Simulation summary

With r²SCAN, we obtain for LiMgPdSb (F-43m) a volume-specific absorption cross-section σ_abs/V of a small sphere in H₂O (400–700 nm) of 7.0 μm²/μm³ and a volume-specific absorption cross-section σ_abs/V of a small sphere in H₂O (700–1350 nm) of 3.5 μm²/μm³.
With r²SCAN, we obtain for Rh3AuZn4 (Pmmm, no. 47) a volume-specific absorption cross-section σ_abs/V of a small sphere in H₂O (400–700 nm) of 17 μm²/μm³ and a volume-specific absorption cross-section σ_abs/V of a small sphere in H₂O (700–1350 nm) of 6.0 μm²/μm³.
Calculations on WRh5Pt6 (Immm, no. 71) with r²SCAN yield a volume-specific absorption cross-section σ_abs/V of a small sphere in H₂O (400–700 nm) of 8.1 μm²/μm³ and a volume-specific absorption cross-section σ_abs/V of a small sphere in H₂O (700–1350 nm) of 2.1 μm²/μm³.
With r²SCAN, we obtain for V2CoGa (P4/mmm, no. 123) a volume-specific absorption cross-section σ_abs/V of a small sphere in H₂O (400–700 nm) of 12 μm²/μm³ and a volume-specific absorption cross-section σ_abs/V of a small sphere in H₂O (700–1350 nm) of 4.7 μm²/μm³.
Calculations on BaPdRuO6 (P312, no. 149) with r²SCAN yield a volume-specific absorption cross-section σ_abs/V of a small sphere in H₂O (400–700 nm) of 13 μm²/μm³ and a volume-specific absorption cross-section σ_abs/V of a small sphere in H₂O (700–1350 nm) of 2.9 μm²/μm³.
With r²SCAN, we obtain for Ti4N5 (I4/m, no. 87) a volume-specific absorption cross-section σ_abs/V of a small sphere in H₂O (400–700 nm) of 11 μm²/μm³ and a volume-specific absorption cross-section σ_abs/V of a small sphere in H₂O (700–1350 nm) of 9.1 μm²/μm³.
With r²SCAN, we obtain for Y2NbIr4Si3 (P-4m2, no. 115) a volume-specific absorption cross-section σ_abs/V of a small sphere in H₂O (400–700 nm) of 11 μm²/μm³ and a volume-specific absorption cross-section σ_abs/V of a small sphere in H₂O (700–1350 nm) of 5.3 μm²/μm³.
Calculations on Th2In (I4/mcm, no. 140) with r²SCAN yield a volume-specific absorption cross-section σ_abs/V of a small sphere in H₂O (400–700 nm) of 14 μm²/μm³ and a volume-specific absorption cross-section σ_abs/V of a small sphere in H₂O (700–1350 nm) of 3.3 μm²/μm³.
Calculations on Sr2CuAu3Al4 (P-4m2, no. 115) with r²SCAN yield a volume-specific absorption cross-section σ_abs/V of a small sphere in H₂O (400–700 nm) of 25 μm²/μm³ and a volume-specific absorption cross-section σ_abs/V of a small sphere in H₂O (700–1350 nm) of 4.8 μm²/μm³.
Calculations on HfZr3W8 (R3m, no. 160) with r²SCAN yield a volume-specific absorption cross-section σ_abs/V of a small sphere in H₂O (400–700 nm) of 9.4 μm²/μm³ and a volume-specific absorption cross-section σ_abs/V of a small sphere in H₂O (700–1350 nm) of 3.3 μm²/μm³.
With r²SCAN, we obtain for Zr6CuZn (Pm-3, no. 200) a volume-specific absorption cross-section σ_abs/V of a small sphere in H₂O (400–700 nm) of 14 μm²/μm³ and a volume-specific absorption cross-section σ_abs/V of a small sphere in H₂O (700–1350 nm) of 3.2 μm²/μm³.
With r²SCAN, we obtain for Ba2AgIn3Sn4 (P-4m2, no. 115) a volume-specific absorption cross-section σ_abs/V of a small sphere in H₂O (400–700 nm) of 13 μm²/μm³ and a volume-specific absorption cross-section σ_abs/V of a small sphere in H₂O (700–1350 nm) of 5.3 μm²/μm³.
With r²SCAN, we obtain for Sr2Ag (I4/mcm, no. 140) a volume-specific absorption cross-section σ_abs/V of a small sphere in H₂O (400–700 nm) of 57 μm²/μm³ and a volume-specific absorption cross-section σ_abs/V of a small sphere in H₂O (700–1350 nm) of 6.1 μm²/μm³.
Calculations on Ca2Au5Ga2 (P4/mmm, no. 123) with r²SCAN yield a volume-specific absorption cross-section σ_abs/V of a small sphere in H₂O (400–700 nm) of 22 μm²/μm³ and a volume-specific absorption cross-section σ_abs/V of a small sphere in H₂O (700–1350 nm) of 3.5 μm²/μm³.
With r²SCAN, we obtain for Ni4AuS8 (F-43m, no. 216) a volume-specific absorption cross-section σ_abs/V of a small sphere in H₂O (400–700 nm) of 19 μm²/μm³ and a volume-specific absorption cross-section σ_abs/V of a small sphere in H₂O (700–1350 nm) of 5.3 μm²/μm³.
With r²SCAN, we obtain for YMgGa3 (I-4m2) a volume-specific absorption cross-section σ_abs/V of a small sphere in H₂O (400–700 nm) of 12 μm²/μm³ and a volume-specific absorption cross-section σ_abs/V of a small sphere in H₂O (700–1350 nm) of 5.0 μm²/μm³.